Simulation summary

crystal; space group; system; theory; remark; result
PbGe; P63mc; constrained to the SnGe lattice; DFT-PBEsol; -; electronic density of states near the Fermi level (within about 0.2 eV) 0.127 states/eV per atom
Ru4Ir3; P3m1; -; DFT-PBEsol; -; cell volume per atom 13.7 Å³/atom
ordered NaCuSe0.5Te0.5; P4mm; -; DFT (LDA); doubtful: the gap is so narrow that the bands may be inverted; hole conductivity effective mass (directional harmonic mean) 0.137 m_e
W2MoSi6; C222; (100) biaxial strain, ε_∥ = +2.4%, ε_⊥ = 0; DFT-r2SCAN; without LO-TO splitting; highest Γ-point phonon frequency 389 cm^-1